We ran PBEsol on a neutral Ni-on-N antisite in La2NiN2 (I4/mmm) (25-atom cell) and found that its density of states N(E) averaged over approximately E_F ± 0.4 eV is 0.391 states/eV per atom.